- B3Si (Imma), C substituting for B (site 4 of 4), 1 in 24: PET-OMat-S (machine-learned potential) substitutional energy 1.02 eV
- Zr4N (Pm-3m, no. 221), point defect O_{N}, substituted fraction x = 1/8: r²SCAN+rVV10 substitutional energy -2.15 eV
- NiAs-type niobium(II) sulfide, point defect Cl_{S}, substituted fraction x = 1/18: PET-MAD-S 1.6 (machine-learned potential) substitutional energy 1.59 eV
- ordered AgSn0.5Si0.5Te2 (Fmm2, no. 42), point defect Al_{Sn}, substituted fraction x = 1/4: DFT-LDA (remark: doubtful: it includes the strain energy of another functional's geometry) substitutional energy -0.07 eV
- BaSrSn2Se4 (P2/m), Bi substituting for Sn (site 1 of 2), 1 in 8: WC (remark: doubtful: it includes the strain energy of another functional's geometry) substitutional energy 1.11 eV
- Ga2Al6N7P (P3m1, no. 156), point defect Mg_{Al} (site 6 of 6), substituted fraction x = 1/18: r2SCAN meta-GGA substitutional energy 0.06 eV
- LaY2In3Te6 (C2/m, no. 12), point defect Cl_{Te} (site 2 of 2), substituted fraction x = 1/18: PET-OMat-S (machine-learned potential) substitutional energy -0.93 eV
- LiNbO3-type zinc metatitanate, point defect W_{Ti}, substituted fraction x = 1/8: GGA-PBEsol substitutional energy 4.50 eV
- YPt2Ge (Pnma, no. 62), point defect Al_{Ge}, substituted fraction x = 1/8: PET-OMat-S (machine-learned potential) substitutional energy -0.62 eV
- Chevrel-phase Mo3Se4, point defect Ti_{Mo}, substituted fraction x = 1/12: r2SCAN meta-GGA substitutional energy -1.55 eV
- AISe (AgInSe2) (R-3m, no. 166), point defect Pb_{Ag}, substituted fraction x = 1/7: GGA-PBEsol substitutional energy -0.93 eV
- η2-AlCu (C2/m), Pd substituting for Cu (site 2 of 3), 1 in 15: r2SCAN meta-GGA substitutional energy -1.24 eV
- CaZnIn (P31m, no. 157), point defect Ni_{Zn}, substituted fraction x = 1/9: BEEF-vdW (remark: doubtful: it includes the strain energy of another functional's geometry) substitutional energy 0.34 eV
- La5CSe4 (I4, no. 79), point defect Te_{Se}, substituted fraction x = 1/12: GGA-PBEsol substitutional energy 1.12 eV
- Ta8Pt (Fmmm, no. 69), point defect W_{Ta} (next to 8 Ta), substituted fraction x = 1/32: r²SCAN+D3(BJ) (remark: doubtful: it includes the strain energy of another functional's geometry) substitutional energy -0.19 eV
- Cd3HgS4 (P-4m2), Sb substituting for S (next to 4 Cd), 1 in 16: DFT-LDA (remark: doubtful: it includes the strain energy of another functional's geometry) substitutional energy 2.45 eV
- CsInBr3 (R-3, no. 148), point defect Ge_{In} (site 1 of 2), substituted fraction x = 1/6: MACE-MPA-0 (machine-learned potential) substitutional energy 0.87 eV
- Pb3Sn3S4Se2 (P-1, no. 2), point defect Au_{Sn} (next to 3 S and 3 Se), substituted fraction x = 1/9: rSCAN (remark: doubtful: it includes the strain energy of another functional's geometry) substitutional energy 1.08 eV
- rhombohedral elemental bismuth (R-3m, no. 166), point defect Sn_{Bi}, substituted fraction x = 1/32: DFT-LDA (remark: doubtful) substitutional energy 0.27 eV
- Co5Pt7 (Cm), Fe substituting for Co (site 4 of 5), 1 in 15: HSE06 hybrid DFT (remark: doubtful: it includes the strain energy of another functional's geometry) substitutional energy 0.63 eV
- W2Cr2CN3 (P-6m2, no. 187), point defect B_{C}, substituted fraction x = 1/4: optB86b-vdW (remark: doubtful: it includes the strain energy of another functional's geometry) substitutional energy -0.21 eV
- chalcopyrite silver selenogallate, point defect Ru_{Ga}, substituted fraction x = 1/10: GGA-PBEsol substitutional energy 2.73 eV
- Ni5InTe (P4/mmm, no. 123), point defect Se_{Te}, substituted fraction x = 1/4: PET-MAD-S 1.6 (machine-learned potential) substitutional energy -0.22 eV
- Ni3In2Se2 (R-3m, no. 166), point defect Pt_{Ni}, substituted fraction x = 1/12: GGA-PBEsol substitutional energy -0.11 eV